1. V2CrTa3C6 (space group C2/m), ε_biax = +2.4% in the (100) plane: DFT-PBEsol DOS within ~0.4 eV of E_F 0.479 states/eV per atom, spin polarization near the Fermi level 9.88 %, highest spin moment of any atom 1.624 μB, average in-plane stress (σ_xx + σ_yy)/2 (tensile > 0) 14.68 GPa
2. Ti2HfCN2 (space group C2/c): BLYP DOS within ~0.4 eV of E_F 0.339 states/eV per atom
3. NbW3S4Se4 (space group Pm), -0.75% [010] uniaxial strain: GFN1-xTB (tight binding) DOS within ~0.4 eV of E_F 0.311 states/eV per atom, energy relative to the unstrained structure 0.479 meV/atom, uniaxial stress σ (positive in tension) -1.157 GPa
4. ZrTa8AlC6 (space group P-6m2), +1.6% biaxial strain in the (0001) plane, other dimensions held: DFT-PBEsol DOS within ~0.4 eV of E_F 0.411 states/eV per atom, energy relative to the unstrained structure 12.27 meV/atom, average in-plane stress (σ_xx + σ_yy)/2 (tensile > 0) 9.184 GPa